Computed values

| formula | symmetry | theory | lowest Γ-point phonon frequency excluding acoustic modes (imaginary reported as negative) [cm-1] |
|---|---|---|---|
| WV2 intermetallic | Fd-3m | SevenNet-l3i5 (machine-learned potential) | 68.72 |